| crystal | symmetry | functional | surface energy per unit area [J/m^2] |
|---|---|---|---|
| zinc thiogallate(210) surface | No. 227 | PBEsol | 0.47 |